PET-OMAD-S (machine-learned potential) predicts that PbGe$_{5}$ (P$\bar{4}$m2, no. 115) has a bulk modulus of 53 GPa.

DFT-PBEsol predicts that LaPd$_{4}$Zn (Cmmm, no. 65) has a bulk modulus of 138 GPa.

DFT-PBEsol predicts that Mo$_{2}$RuNi (P4/mmm, no. 123) has a bulk modulus of 286 GPa.

hybrid DFT (HSE06) predicts that Mg$_{4}$Sc$_{4}$ZnCu (Cmmm, no. 65) has a bulk modulus of 56 GPa.

optB88-vdW gives LiZn$_{2}$GaS$_{4}$ (I$\bar{4}$2m, no. 121) a bulk modulus of 59 GPa.

DFT-PBEsol gives Hf$_{3}$TaC$_{4}$ (I4/mmm, no. 139) a bulk modulus of 274 GPa.

DFT-PBEsol gives BeHg3TeS3 (R3m) a bulk modulus of 57 GPa.

PET-OMat-S (machine-learned potential) predicts that Al$_{8}$P$_{7}$As (P3m1, no. 156) has a bulk modulus of 80 GPa.

DFT-PBEsol predicts that Zn$_{2}$Hg$_{4}$STe$_{5}$ (P3m1, no. 156) has a bulk modulus of 46 GPa.

DFT (r2SCAN) gives Ra2LuBiO6 (Fm-3m) a bulk modulus of 130 GPa.

GFN1-xTB (tight binding) gives In5P4Sb (I-4) a bulk modulus of 63 GPa.

MACE-MPA-0 (machine-learned potential) predicts that ZrSn$_{2}$ (Cmcm, no. 63) has a bulk modulus of 95 GPa.